Q: What does r²SCAN on r²SCAN+rVV10 geometries give for intact adsorbed EtSH on bare, unpassivated (101) surface of the anatase polymorph of TiO₂ (areal coverage of 0.86 per square nanometer)?
A: The shift of the vacuum level by the adsorbate (relative to the adsorbate-free surface) is -0.60 eV.

Task: estimate the r²SCAN on r²SCAN+rVV10 geometries result for intact adsorbed ClF3 on Si₀.₅Ge₀.₅(100) with OH and H coadsorbed at the Si and Ge sites, respectively, of every dimer, on alternate sides of the row (areal coverage of 0.82 per square nanometer) (remark: one random arrangement of the alloy; at best metastable, as a reacted form is lower).
Answer: shift of the vacuum level by the adsorbate (relative to the adsorbate-free surface) 1.28 eV

Task: estimate the r²SCAN on r²SCAN+rVV10 geometries result for intact adsorbed BMe3 on Si(100)-(2×1), with one OH and one H on each dimer, and every OH on the same side of the row (coverage 0.85 per nm²) (remark: the surface is metastable, as it has a lower form).
Answer: shift of the vacuum level by the adsorbate (relative to the adsorbate-free surface) 0.46 eV

Task: estimate the r²SCAN on r²SCAN+rVV10 geometries result for intact adsorbed AlMe2(OiPr) on bare m-ZrO₂(-111) surface (areal coverage of 0.75 per square nanometer).
Answer: shift of the vacuum level by the adsorbate (relative to the adsorbate-free surface) -0.37 eV

Q: What does r²SCAN on r²SCAN+rVV10 geometries give for reacted EtOH (split into C2H5O (on Si) and H (on C)) on bare 4H-SiC(11-20) (coverage 0.93 per nm²) (remark: other products may be lower)?
A: The shift of the vacuum level by the adsorbate (relative to the adsorbate-free surface) is -0.38 eV.

Q: What does r²SCAN on r²SCAN+rVV10 geometries give for the adsorbed product of the step TiCl4 → TiCl3* + Cl* on bare (100)-oriented germanium surface with asymmetric dimers in a primitive (2×2) pattern (areal coverage of 0.78 per square nanometer) (remark: the product may have lower forms)?
A: The shift of the vacuum level by the adsorbate (relative to the adsorbate-free surface) is 0.41 eV.

Task: estimate the r²SCAN on r²SCAN+rVV10 geometries result for reacted F2 (split into 2 × F (on Hf)) on fluorine-terminated m-HfO₂(001) with a bridging F density of 7.6 nm⁻² (areal coverage of 0.95 per square nanometer) (remark: one of several forms of this termination; the surface is metastable, as it has a lower form; other products may be lower).
Answer: shift of the vacuum level by the adsorbate (relative to the adsorbate-free surface) 0.27 eV

Task: estimate the r²SCAN on r²SCAN+rVV10 geometries result for intact adsorbed O3 on clean GaAs(110) slab (areal coverage of 0.74 per square nanometer) (remark: at best metastable, as a reacted form is lower; a bond of the surface opens).
Answer: shift of the vacuum level by the adsorbate (relative to the adsorbate-free surface) 0.17 eV

Task: estimate the r²SCAN on r²SCAN+rVV10 geometries result for reacted dicobalt hexacarbonyl tert-butylacetylene (rearranged) on clean AlN(10-10) slab (areal coverage of 0.59 per square nanometer) (remark: other products may be lower).
Answer: shift of the vacuum level by the adsorbate (relative to the adsorbate-free surface) -0.47 eV

Q: What does r²SCAN on r²SCAN+rVV10 geometries give for the adsorbed product of the step O-H* + P(NMe2)3 → O-P(NMe2)2* + HNMe2 on α-cristobalite SiO2(101) with 4.9 single silanols per nm² (coverage 0.61 per nm²) (remark: the product may have lower forms)?
A: The shift of the vacuum level by the adsorbate (relative to the adsorbate-free surface) is -0.61 eV.

Task: estimate the r²SCAN on r²SCAN+rVV10 geometries result for intact adsorbed MgCp2 on clean GaN(10-10) slab (areal coverage of 1.01 per square nanometer) (remark: partly dissociated, with a bond stretched by over 18%).
Answer: shift of the vacuum level by the adsorbate (relative to the adsorbate-free surface) -0.84 eV

Task: estimate the r²SCAN on r²SCAN+rVV10 geometries result for the adsorbed product of the step OH* + EtOH → OEt* + H2O on hydroxylated w-ZnO(0001) with a bridging OH coverage of 5.6 nm⁻² (areal coverage of 0.92 per square nanometer) (remark: the slab has an unscreened polarization field; the product may have lower forms).
Answer: shift of the vacuum level by the adsorbate (relative to the adsorbate-free surface) 0.14 eV